We ran hybrid DFT (HSE06) on orthorhombic Nb2N3 (space group Pnma) (remark: doubtful: it includes the strain energy of another functional's geometry) and found that its formation energy is -1.0 eV/atom.
We ran HSE06+D3(BJ) on a 2D slab of monoclinic MoVS4 (space group Cm) (2-layer slab) and found that its vacuum work function is 6.2 eV.